Calculated properties

Q: What does mBEEF give for the (100) surface of ZrAu3 in Pmmn (9.6 Å film)?
A: The E_vac − EF is 4.75 eV.

Task: estimate the DFT (PBEsol) result for a (100)-oriented surface of IrLaPRhSn in No. 129 (6.2 Å thin film).
Answer: E_vac − EF 4.00 eV